Simulation summary

CaIr₂B₂ (Fddd) by r2SCAN meta-GGA => elastic stiffness C44 68.8 GPa, elastic stiffness C55 93.7 GPa, elastic stiffness C66 88.0 GPa
Sr₂MgAu₃Ge₄ (P4̄m2) by r2SCAN meta-GGA => DOS at EF 0.33 per eV per atom
PuMg₂CrH₈ (P3̄m1) by r2SCAN meta-GGA => E_form -0.28 eV/atom
Ti₃Nb₂In (P4/mmm) by r2SCAN meta-GGA => average Bader volume per Ti atom 13.1 Å3, average Bader volume per Nb atom 22.6 Å3, average Bader volume per In atom 25.3 Å3
Mo₇Mn (R3̄m) by r2SCAN meta-GGA => shortest Mn–Mn distance 2.67 Å, shortest Mo–Mo distance 2.67 Å
Pa4NpO10 (R-3m) by r2SCAN meta-GGA => E_form -3.85 eV/atom
C9H8Cl2O (P21/c) by r2SCAN+rVV10 shifted to the HSE06 gap => index of refraction at 589 nm for light polarized 33° from the c-axis 1.64, index of refraction along b at a wavelength of 589 nm 1.82, index of refraction at 28° to the a-axis for a wavelength of 589 nm 2.01
TiMnGa₂ (P4/mmm) by r2SCAN meta-GGA => orbital-resolved DOS at EF for Ti 3d (eV⁻¹ per Ti atom) 0.88, orbital-resolved DOS at EF for Mn 3d (eV⁻¹ per Mn atom) 0.69, orbital-resolved DOS at EF for Ga 4s (eV⁻¹ per Ga atom) 0.022, orbital-resolved DOS at EF for Ga 4p (eV⁻¹ per Ga atom) 0.18
Y6Fe2Au (Immm) by r2SCAN meta-GGA => shortest Fe–Fe distance 2.17 Å, distance between the nearest yttrium and iron atoms 2.85 Å, distance between the nearest yttrium and gold atoms 3.06 Å
Sc₃NiRh₂Sn₃ (P6̄2m) by r2SCAN meta-GGA => elastic stiffness C11 219 GPa, elastic stiffness C12 92.2 GPa, elastic stiffness C13 95.2 GPa, elastic stiffness C33 146 GPa, elastic stiffness C44 71.3 GPa
Rb₂PdI₃F (Amm2) by r2SCAN+rVV10 shifted to the HSE06 gap => na(589 nm) 1.80, index of refraction along b at a wavelength of 589 nm 2.61, n (E ∥ c, λ = 589 nm) 2.23
VFe₆Si₅ (Immm) by r2SCAN meta-GGA => average partial charge on vanadium by Bader partitioning 1.09 e, average partial charge on iron by Bader partitioning -0.47 e, average partial charge on silicon by Bader partitioning 0.34 e